Computed values

Crystal & Symmetry & Case & Theory & γ_surf [J/m²] \\
\hline
ErPt2 Laves phase & - & (311) surface plane & r2SCAN meta-GGA & 1.70 \\
Cr5B6 & Cmmm & (170) surface & r2SCAN meta-GGA & 2.96 \\